compound & symmetry & system & theory & remark & result \\
\hline
zinc-blende ZnTe & - & In_Zn, [defect] = 1×10²⁰ cm⁻³, q = +1, ignoring scattering from mobile carriers & PBEsol (partly with r2SCAN force constants) + T-matrix and Boltzmann transport & the same calculation in r2SCAN missed its lab check on dopants that give free carriers; the defect's scattering is probably a little low; the change in the bonds probably reaches beyond the atoms calculated & lattice thermal conductivity at 300 K with defect scattering from force-constant changes only 20.1 W/m·K \\
3C-SiC & F-43m & interstitial Pt, charge +2, no free-carrier scattering, 1e20 defects/cm³ & HSE06 (partly with r2SCAN force constants) + T-matrix and Boltzmann transport & the same calculation in r2SCAN missed its lab check on dopants that give free carriers; the defect's scattering is probably a little low; may not be converged in the phonon mesh; from a small supercell, whose images affect the defect strongly & lattice thermal conductivity at 300 K with defect scattering from force-constant changes only (defect mass neglected) 249 W/m·K \\
ZnInGaO4 & R3m & interstitial Al, ordered model, charge +3, no free-carrier scattering, 1e20 defects/cm³ & HSE06 (partly with r2SCAN force constants) + T-matrix and Boltzmann transport & the same calculation in r2SCAN missed its lab check on dopants that give free carriers; the defect's scattering is probably a little low; the real, disordered material conducts heat much less well & in-plane (⊥ c) lattice thermal conductivity at 300 K 16.6 W/m·K; phonon thermal conductivity parallel to the c-axis at T = 300 K 12.0 W/m·K \\
monoclinic ZrO2 & P21/c & As_O, threefold-coordinated O site, charge state +5, As relaxed off-site into an interstitial–vacancy-like configuration, free-carrier scattering neglected, defect concentration 1×10²⁰ cm⁻³, directionally averaged & r2SCAN + T-matrix and Boltzmann transport & this method missed its lab check on dopants that give free carriers; the defect's scattering is probably a little low; the host's anharmonic force constants fit less well than usual & lattice thermal conductivity at 300 K with defect scattering from force-constant changes only 7.13 W/m·K \\